interstitial C at the coincidence interface of Si-terminated CoSi2(111) with bcc Ta(110), one solute atom per 1.22 nm², matched at 5:8 surface cells, rotated by 24.7°, Ta strained by 0.5% and -1.5% / r2SCAN meta-GGA (remark: not checked against measurements; an idealized interface, with no sites tried inside the Ta; it's nearly two separate defects in one place; on the faces it's nearly two separate defects; the conductor would break within itself first) / free-surface segregation energy from its most stable form, which pushes one Co off its site into an interstice, in bulk CoSi2 (negative if bound) (solute on the Ta fracture surface): -3.77 eV